Formula & System & Functional & Remark & Result \\
\hline
transition state of the gas-phase reaction HfCpCl3 + SiH(NH2)3 → HfHCl3 + Si(NH2)3(cyclo[CHCHCHCHCH]) & singlet path; second reactant: a molecular model of a hydride on nitride; surface modeled: silicon nitride & ωB97X-D3(BJ) & another of the model's groups binds in the highest saddle, which may lie too low & Si···C separation in the nascent bond 2.15 Å; Mayer bond index for the forming Si-C bond 0.67 \\
the transition state in the aqueous cleavage of the Si-C bond of Si(CH3)2(OH)-CH3 (a cluster model of a low-k organosilicate) by OH⁻ & 3 further explicit waters, etchant at 1 mol/L, direct path with no adduct; at this point: Si-O forms, Si-C breaks and H transfer & B3LYP-D4/C-PCM & - & Si–C distance to the leaving group 2.598 Å; imag. freq. (abs. value) 392 1/cm; interatomic distance r(Si-O) for the developing bond 1.717 Å; ∠(incoming group···central atom–leaving group) 75 ° \\